First-principles data

When a Zn atom (bonded to 4 O; 3.62 Å from the defect) at an O vacancy holding two H (charge +2; as one H on metal and a hydroxyl; the missing O was bonded to 4 Zn; nearest metals Zn at 1.9 Å, Zn at 1.9 Å, Zn at 2.3 Å, Zn at 2.9 Å and Zn at 3.1 Å) in a-Ga-Zn-O (cation ratio Ga:Zn = 1:5) is calculated with DFT-r2SCAN (remark: such values missed their lab check; a learned potential made the glass), the electric quadrupole interaction constant C_Q(⁶⁷Zn) is 15.2 MHz and the quadrupole asymmetry parameter η is 0.44.
When a Zn atom (bonded to 4 O; 2.36 Å from the defect) at an O vacancy holding one H (charge -1; as H on metal; the missing O was bonded to 2 In and 2 Zn; nearest metals Zn at 1.9 Å, In at 2.1 Å, Zn at 2.4 Å, In at 2.5 Å and Zn at 2.9 Å) in a-In-Zn-O (cation ratio In:Zn = 1:2) is calculated with LAK on r2SCAN geometries (remark: such values missed their lab check; a learned potential made the glass; it may ionize in a larger cell; metals trap two of the electrons, and in HSE06 such forms are almost never as stable as charge +1; includes a lasting rearrangement of the glass), the electric quadrupole interaction constant C_Q(⁶⁷Zn) is 40.6 MHz.
When a Zn atom (bonded to 4 O; 3.94 Å from the defect) at an O vacancy holding two H (charge +2; as one H on metal and a hydroxyl; the missing O was bonded to 4 Zn; nearest metals Zn at 1.9 Å, Zn at 2.0 Å, Zn at 2.2 Å, Zn at 2.4 Å and Zn at 2.7 Å) in amorphous In-Zn oxide (In:Zn = 1:5) is calculated with DFT-r2SCAN (remark: such values missed their lab check; a learned potential made the glass; the sign means little, as η is near 1), the electric quadrupole interaction constant C_Q(⁶⁷Zn) is 20.1 MHz and the quadrupole asymmetry parameter η is 0.94.
We ran HSE06 on r2SCAN geometries on a Zn atom (bonded to 4 O; 3.68 Å from the defect) at an O vacancy (charge 0; the missing O was bonded to 2 In, 1 Ga and 1 Zn; nearest metals In at 1.7 Å, Zn at 1.9 Å, Ga at 2.1 Å, In at 2.7 Å and Zn at 3.7 Å) in In-Ga-Zn oxide (amorphous, 2:1:3 metal atomic ratio) (remark: such values missed their lab check; a learned potential made the glass) and found that its electric quadrupole interaction constant C_Q(⁶⁷Zn) is 24.4 MHz.
When a Zn atom (neighbours O at 1.88, 1.95, 2.01 and 2.01 Å; nearest metal Zn at 2.89 Å; 2.44 Å from the defect) at interstitial H (charge +1; as a hydroxyl; nearest metals Zn at 2.4 Å, Zn at 2.4 Å, Zn at 2.4 Å, Ga at 2.6 Å and Zn at 2.8 Å) in a-Ga-Zn-O (cation ratio Ga:Zn = 1:2) is calculated with LAK on r2SCAN geometries (remark: such values missed their lab check; a learned potential made the glass; includes a lasting rearrangement of the glass), the electric quadrupole interaction constant C_Q(⁶⁷Zn) is 21.5 MHz and the quadrupole asymmetry parameter η is 0.74.
When a Zn atom (bonded to 4 O; 3.93 Å from the defect) at interstitial H (charge +1; as a hydroxyl; nearest metals In at 2.4 Å, Zn at 2.4 Å, In at 2.7 Å, Zn at 2.7 Å and In at 2.7 Å) in amorphous In-Zn oxide (In:Zn = 1:1) is calculated with DFT-r2SCAN (remark: such values missed their lab check; a learned potential made the glass), the electric quadrupole interaction constant C_Q(⁶⁷Zn) is 27.7 MHz and the quadrupole asymmetry parameter η is 0.40.
When a Zn atom (neighbours O at 1.87, 1.89 and 1.91 Å; nearest metal Ga at 2.91 Å; 3.47 Å from the defect) at an O vacancy (charge +2; the missing O was bonded to 3 Ga; nearest metals Ga at 1.9 Å, Ga at 1.9 Å, Ga at 2.1 Å, Ga at 3.2 Å and Zn at 3.5 Å) in a-Ga-Zn-O (cation ratio Ga:Zn = 2:1) is calculated with DFT-r2SCAN (remark: such values missed their lab check; a learned potential made the glass; includes a lasting rearrangement of the glass), the electric quadrupole interaction constant C_Q(⁶⁷Zn) is 53.4 MHz and the quadrupole asymmetry parameter η is 0.22.
When a Zn atom (bonded to 3 O; 3.17 Å from the defect) at an O vacancy with one H 2.2 Å away (charge -1; as H on metal; the missing O was bonded to 3 Ga; the metals nearest to the vacant site are Ga at 1.6 Å, Ga at 1.6 Å, Ga at 2.5 Å, Ga at 3.2 Å and Ga at 3.3 Å) in In-Ga-Zn oxide (amorphous, 1:3:2 metal atomic ratio) is calculated with HSE06 on r2SCAN geometries (remark: such values missed their lab check; a learned potential made the glass; metals trap two of the electrons, and in HSE06 such forms are almost never as stable as charge +1), the electric quadrupole interaction constant C_Q(⁶⁷Zn) is 50.5 MHz.